At the RPBE//rev-vdW-DF2 level, the dissociation of Al(acac)* into Al* and acac* on Rh(111) (acac: acetylacetonate) (remark: this method puts whole depositions too far uphill) shows a reaction energy for separately adsorbed reactants and products of 2.32 eV.
At the PBEsol on r²SCAN+rVV10 geometries level, the short-circuited W(110)/Pca2_1-Hf$_{0.5}$Zr$_{0.5}$O$_{2}$(001)/W(110) heterostructure (8 cation planes thick, ordered alloy, bcc W strained to fit the film, abrupt single-domain model, polarization counted from cubic fluorite, with Ti in place of all the outermost cations at its top interface) (remark: not checked against measurements) shows a Φ$_{Bn}$(P↑) − Φ$_{Bn}$(P↓), averaged over both interfaces of -0.05 eV and an energy difference between polarization states (up minus down) of -0.54 J m⁻².
According to r²SCAN + Landauer transport, the Mo-terminated A15 Mo3Al(001) / 7 atomic planes of Ta-terminated rock-salt TaN(111) / Mo-terminated A15 Mo3Al(001) junction (bottom-to-top order, 5:15:5 commensurate interface supercell (surface cells per layer), max. strain 2.1%, layer-to-layer twist of close-packed rows 13°, then 13°) (remark: this method missed its lab check on sharp joins of pure metals; an idealized interface; a lower structure may exist) has a specific resistance of 4.07 fΩ m², a ⟨R⟩, average electron reflection probability of 70.1 % and a Landauer conductance per unit area of 0.1723 ×10¹⁵ S/m².
According to rev-vdW-DF2//r²SCAN+rVV10, the reaction O(surface) + 2 HBr(g) → 2 Br(surface) + H2O(g) on initially bare MgO(100), after replacing 2.8 O per nm² by 2 Br each (1.41 nm² cell) (remark: not checked against measurements; a rebuilt layer, which a real surface needn't reach) has an average reaction energy from zero to this coverage of -0.84 eV and a coverage-averaged reaction energy, 0.7 nm⁻² → this coverage of -0.88 eV.
According to PBEsol, half-Heusler MgPdSb (F-43m) (remark: not checked against measurements) has a λ of 0.333, an electron–phonon transport coupling parameter of 0.332 and an ω$_{log}$ of 13.1 meV.
At the a collision-limit estimate on ωB97M(2)//PBE0-D3(BJ) level, the gas-phase reaction [Ta(OH)5]2 → 2 Ta(OH)5 (remark: not checked against measurements) shows a maximum possible log10 k∞ at 200 °C, k∞ in s⁻¹ of 4.1, a maximum possible log10 k∞ at 300 °C, k∞ in s⁻¹ of 7.2 and a maximum possible log10 k∞ at 400 °C, k∞ in s⁻¹ of 9.3.
According to r2SCAN, Al replacing In complexed with a H interstitial defect in bixbyite In$_{2}$O$_{3}$ (charge +1, C1 symmetry, local vibrational mode: the 4th highest of 4, in a phonon gap) (remark: its lab check passed, but had no case like this) has a harmonic vibrational frequency of 282 cm^-1.
At the LDA level, (La, Na) co-doped Ruddlesden-Popper Sr$_{3}$Ti$_{2}$O$_{7}$ (1 La and 1 Na on Sr sites per 2 formula units) (lowest arrangement found, stress-free, space group P1, the ideal Ruddlesden-Popper cell's axes a ≤ b) (remark: not checked against measurements; the cell is polar, so this may be a frozen ferroelectric's response; includes local shifts around the defects) shows an ionic polarization calculated from formal charges of 6.9 μC/cm2.
At the r²SCAN on HSE06 geometries level, a N interstitial defect in β-Ga$_{2}$O$_{3}$ (C2/m) (charge 0, spin 1/2, about C1 symmetry, nucleus: O with 3 Ga at 1.83 to 1.95 Å, 2.74 Å from the atom with the most spin) shows an oxygen-17 quadrupole coupling constant (QCC) of 6.49 MHz and a net unpaired spin inside the atomic Voronoi polyhedron of 0.014 electrons.
According to transition-state theory on r²SCAN+rVV10, the reaction Hf(NMe2)4 → C8H23HfN4* + H* (by C-H scission; Hf(NMe2)4 = tetrakis(dimethylamido)hafnium) at a full inhibitor layer of pyrrole (bound by pyrrole → C4H4N* + ½ H2; 4.7 per nm²), less one molecule per cell, on clean (110) facet of W (1.48 nm² surface unit cell, gas-phase pressure of 10 Pa) (remark: not checked against measurements; with estimated vibrations) has a log10(ν / s⁻¹) of the reaction out of the adsorbed state at 250 °C of 8.5 and a log k (base 10, k in s⁻¹) for the surface reaction from the adsorbed state at 250 °C of 2.7.
According to optB88-vdW//rev-vdW-DF2, Al(C$_{2}$H$_{5}$)Cl(a) → AlCl(a) + C$_{2}$H$_{5}$(a), IrAl(110), Al/Ir termination (remark: the same calculation in rev-vdW-DF2 missed its lab check) has an activation energy from the adsorbed reactant of 0.67 eV.
At the transition-state theory on optB88-vdW//r²SCAN+rVV10 level, MoCl5 adsorbed on a full inhibitor layer of hexafluoroacetylacetone (enol) (bound by Hhfac + OH* → C5HO2F6* + H2O; 2.7 per nm²) on OH-terminated amorphous Al$_{2}$O$_{3}$ (7.2 OH nm⁻²) (1.11 nm² surface unit cell, gas-phase pressure of 10 Pa) (remark: not checked against measurements; one patch of a glass that a learned potential made; the slab has a lower form; with estimated vibrations) shows a log10 of the fractional coverage of physisorbed or chemisorbed intact molecules in equilibrium with the gas at 400 °C, not counting reactions of -8.7.
At the r2SCAN level, a Ga atom (bonded to 4 O at 1.84 to 1.87 Å) in amorphous In-Ga-Zn-O (In:Ga:Zn = 1:3:6) (defect-free, melt-quenched sample 1) (remark: such values missed their lab check; a learned potential made the glass) shows a ⁷¹Ga quadrupolar coupling constant C_Q of 12.4 MHz and an asymmetry parameter η of the electric field gradient tensor of 0.47.
According to r²SCAN with semicore states, an O atom (bonded to 2 In and 2 Zn at 2.03 to 2.23 Å) in amorphous In-Ga-Zn-O (In:Ga:Zn = 5:1:6) (defect-free, melt-quenched sample 3) (remark: such values missed their lab check; a learned potential made the glass) has a ¹⁷O quadrupole coupling constant (C_Q) of 2.59 MHz.
According to r2SCAN, near-interface regular oxygen atom, a-HfO$_{2}$ on a-InGaZn$_{4}$O$_{7}$ (1.0 Å into the amorphous HfO2 from interface 1, total charge +1, reaction: O-H → H on another O, sought towards the channel's middle) (remark: one path at one site in one model; not checked against measurements) has a forward activation energy of 0.24 eV, an activation energy of the reverse reaction of 0.33 eV and an energy difference between final and initial states, E$_{f}$ − E$_{i}$ of -0.09 eV.
According to rev-vdW-DF2, few-layer WSe$_{2}$ (N = 3) in the AbA CaC AbA configuration (stacking listed bottom to top, anions in uppercase, symmetric dual-gate doping, electronic temperature 300 K, fixed atomic positions) (remark: not checked against measurements; rough if the carriers fill a light pocket) has a Fermi level relative to the valence band maximum at a hole density of 3×10¹³ cm⁻² of -58 meV, a Fermi level relative to the valence band maximum at a hole density of 1×10¹³ cm⁻² of -9 meV, a Fermi level relative to the valence band maximum at a hole density of 0.3×10¹³ cm⁻² of 30 meV, a μ − E$_{CBM}$ at an areal electron density of 0.3×10¹³ cm⁻² of -66 meV, a μ − E$_{CBM}$ at an areal electron density of 1×10¹³ cm⁻² of -33 meV and a μ − E$_{CBM}$ at an areal electron density of 3×10¹³ cm⁻² of 2 meV.
At the r2SCAN level, an O vacancy holding one H in amorphous InGaZnO4 (remark: a learned potential made the glass; not checked against measurements; in r2SCAN it would probably ionise first at some sites) shows a site-to-site standard deviation of the minimum single-hop barrier from metal-bound H to a hydroxyl, q = +1 of 0.25 eV and a std. dev. of the lowest single-hop energy barrier over sites, H migration among metal sites, charge state +1 of 0.64 eV.
According to r²SCAN+rVV10, substrate-free 1L black phosphorus (phosphorene) with one adsorbed Fe atom has an equilibrium charge state at midgap of 0.00 e.
According to HSE06 on r²SCAN+rVV10 geometries, a 6-layer stack of InSe in AbbA BccB AbbA BccB AbbA BccB stacking (stacking written from the bottom layer up, anion sites capitalized) (remark: not checked against measurements) has a fraction of the CBM probability density in layer 5 from the bottom of 17 % and a fraction of the CBM probability density in layer 6 from the bottom of 9 %.
According to r²SCAN+rVV10//rev-vdW-DF2, the reaction Rh(acac)(CO)* → Rh(CO)* + acac* on Si-terminated MnP-type RhSi(011) (axes b < a < c) (acac: acetylacetonate) (remark: this method puts whole depositions too far uphill) has a reaction energy for separately adsorbed reactants and products of -0.05 eV.
At the ωB97M-V//ωB97X-D3(BJ) level, the gas-phase reaction CuI + CH$_{3}$ → Cu + CH$_{3}$I (remark: this method missed its lab check on activation energies; the saddle lies below the separated products) shows a Δ‡H at 298 K (doublet PES, referenced to separated reactants) of 33.4 kJ/mol.
According to HSE06-D3//r²SCAN+rVV10, AlMeCl2 adsorbed on fluorinated monoclinic HfO2(-111), with 18.3 F per nm² (molecular adsorption, coverage 0.76 nm⁻²) (remark: not checked against measurements; counts from the monomer, though the vapour can be largely dimers; the surface is metastable, as it has a lower form; a bond of the surface opens) has an adsorption energy (negative if bound) of -1.61 eV.
According to ωB97X-D3(BJ), the gas-phase ligand exchange TiBr4 + Al(N(CH3)2)3 → Ti(N(CH3)2)Br3 + Al(N(CH3)2)2Br has a r(Ti–Br) of the reacting bond in the first reactant of 2.30 Å, a Mayer bond order of the reacting Ti-Br bond in the first reactant of 1.24, a Hirshfeld charge q_Ti in reactant 1 of 0.30 e, an internuclear distance of the reacting Al–N bond in the second reactant of 1.78 Å, a MBO of the reacting Al–N bond in reactant 2 of 1.11 and a Hirshfeld (stockholder) charge of aluminum in the second reactant of 0.58 e.
At the ωB97X-D3(BJ) level, gaseous IrO2Cl⁻ (doublet, anion of: chlorodioxoiridium) shows an Ir Hirshfeld charge of 0.17 e, a Hirshfeld (stockholder) charge of each O atom of -0.42 e, a Cl Hirshfeld charge of -0.33 e, a Hirshfeld spin on Ir of 0.56, a Hirshfeld spin density on each oxygen atom of 0.23 and a Hirshfeld spin on Cl of -0.01.
According to detailed balance with unit sticking on optB88-vdW//rev-vdW-DF2, IrF5 adsorbed on Si-terminated IrSi(011) (axes b < a < c) (remark: the same calculation in rev-vdW-DF2 missed its lab check on binding energies; some starts fell apart, so it may be short-lived) has a common logarithm of the desorption rate coefficient k$_{des}$ in s⁻¹ at 200 °C of -43.0, a common logarithm of the desorption rate coefficient k$_{des}$ in s⁻¹ at 300 °C of -32.3 and a common logarithm of the desorption rate coefficient k$_{des}$ in s⁻¹ at 400 °C of -24.8.
According to r²SCAN+rVV10, Ca-Ti co-doped wurtzite AlN with 8.33% Ca and 8.33% Ti on the cation sites ((0001) film, biaxial strain ε = +1%, one quasi-random cation arrangement in an Al$_{40}$Ca$_{4}$Ti$_{4}$N$_{48}$ cell) (remark: this method missed its lab check) has an optical dielectric constant normal to the c-axis of 4.74 and an extraordinary component of the high-frequency dielectric tensor, E ∥ c of 5.01.
At the r²SCAN on r²SCAN+rVV10 geometries level, a surface Co atom (bonded to 9 Co, and to Cl of the adsorbate; 0.1 Å above the adsorbate-free surface's top heavy atom; one of 4 alike) beside intact adsorbed HfCl4 on bare Co(0001) (coverage 1.19 per nm²) shows a ground-state QTAIM charge of Co of 0.08 e, a QTAIM charge of Co in the presence of the core hole, including the hole's charge of -0.03 e, a ground-state spin moment localized on Co of 1.84 Bohr magnetons and a local spin magnetic moment on Co in the core-hole state of 0.51 Bohr magnetons.
According to r²SCAN ΔSCF, vanadium (V, which isn't a vacancy) on Zn's site in wurtzite ZnO (P63mc) (charge +3, atom: O with 1 V at 1.74 Å and 3 Zn at 2.19 Å, 1.7 Å from the defect) (remark: such values missed their lab check; less sure, as charge may have moved towards the hole) has an E$_{B}$(O 1s) − E$_{B}$(O 1s, perfect crystal) of 2.43 eV and a final-state contribution to the O 1s core-level shift relative to the perfect crystal of -0.42 eV.
At the DD-PBE0 on r²SCAN geometries level, Li interstitial in a-Si$_{3}$N$_{4}$ (q = +1, E$_{F}$ = E$_{g}$/2 above the VBM, average of the lowest-energy sites of all cells) (remark: not checked against measurements; a learned potential made the glass; the guest binds to a flaw of the glass in some cells; the glass settled further in some cells) shows a dissolution energy with respect to a free Li atom of -3.12 eV.
According to harmonic transition-state theory on rev-vdW-DF2, H$_{2}$_ads → 2 H_ads on Mo(110) (N(CH$_{3}$)$_{2}$ precoverage = 4.5 nm⁻²) (surface cell area 1.12 nm²) (remark: this method missed its lab check on clean surfaces' barriers; the layer rearranges into a higher form than its reference, and a lower one may exist; no saddle, as the path falls straight to the products) has a log10 k$_{b}$ (s⁻¹ per site, unit coverages) at 300 °C of 2.1 and a log10 γ (reaction probability per gas-phase collision with the surface, no blocking by the layer, 300 °C) of -1.1.
According to ωB97X-D3(BJ), gaseous Ga(vinyl)2⁺ (singlet, cation of: divinylgallium) has a Ga Hirshfeld charge of 0.83 e and a Hirshfeld charge on each vinyl ligand of 0.09 e.
At the r²SCAN+rVV10 on rev-vdW-DF2 geometries level, an ordered monolayer of the thiol C2H6S (R-SH → RS* + ½ H2, R = ethyl) on clean Cu(100) single-crystal surface (remark: this kind of calculation missed its lab check; without the metal adatoms that real thiolates bind) shows an optimal packing density among 3.94, 4.51 and 5.26 (lowest energy per molecule) of 3.94 molecules/nm².